Si(100)-(2×1) with coadsorbed OH and H (one pair per dimer, all OH along one edge of the dimer row), band of the wag of CH2 bonded to C and N (mixed with the umbrella of CH3 bonded to C; 3 modes per cell) at the reacting site after the step O-H* + Hf(NEtMe)4 → O-Hf(NEtMe)3* + HNEtMe, cell covering 1.2 square nanometres
functional: GGA-PBEsol
remark: not checked against measurements; the product may have lower forms; rough, from few k-points
in-plane IR intensity per cell (x + y): 5.6 km/mol

amorphous SiO2 slab bearing 4.1 OH per square nanometer of surface, band of the bend of OH bonded to Si (mixed with the motion of the slab's own bonds; Si-O stretch of OH bonded to Si; the 3rd highest in wavenumber of 4 such; one mode per cell) at the reacting site before the step O-H* + SiMe2(NMe2)2 → O-SiMe(NMe2)2* + CH4, cell covering 1.5 square nanometres
functional: r²SCAN+rVV10
remark: not checked against measurements; one small patch, and a learned potential made the glass; less sure, as it couples to atoms that were held
infrared intensity per cell for polarization perpendicular to the surface: 62 km/mol